| crystal | symmetry | case | theory | result |
|---|---|---|---|---|
| Sc2YN3 | Immm | - | DFT (r2SCAN) | atomic volume 12.5 Å³/atom |
| MgZn3O4 | Cm | +2.4% biaxial strain in the (100) plane, other dimensions held | rigid-ion Morse (force field) | ΔE vs. the undeformed cell 13.16 meV per atom; average in-plane normal stress (+ tensile, − compressive) 7.057 GPa |